{"formula": "Fe4Pt3Ni", "sg": "P4/mmm", "xc": "PET-OMat-S (machine-learned potential)", "incompressibility [GPa]": 202}
{"formula": "CoCuCr2O8", "sg": "C2/m", "xc": "GGA-PBEsol", "E_form [eV per atom]": -1.49}
{"formula": "VAu3", "sg": "P4/nmm", "case": "(110)-oriented surface, 4.4 Å slab", "xc": "HSE06 hybrid DFT", "DOS near EF (about ±0.2 eV) [states/eV per atom]": 0.440}
{"formula": "Y2SiS", "sg": "I41/amd", "xc": "WC", "E_form [eV per atom]": -1.50}